DFT results

Within WC, ScMgS2(11-20) surface (R-3m) (5.4 Å film) is found to have a vacuum work function of 2.9 eV.
Ba(Sr) (4-fold site) in Mg2Sr3 (P4/mbm) (1 in 18) was studied in DFT-HSE06, where its mean density of states in a window of roughly ±0.4 eV centred on EF equals 0.831 states/eV per atom.
Within DFT-HSE06, stannite ZnCu2GeS4 (I-42m) is found to have a computed largest gap near EF of 1.696 eV and a computed gap between the highest occupied and lowest unoccupied levels of 1.696 eV. As measured, it has a band gap of 2.25 eV (stannite, 300 K, direct).
Rh3Ir(110) surface (Pmmm) (10.9 Å film) was studied in DFT (LDA) (remark: doubtful: it includes the strain energy of another functional's geometry), where its E_surf equals 2.7 J m⁻².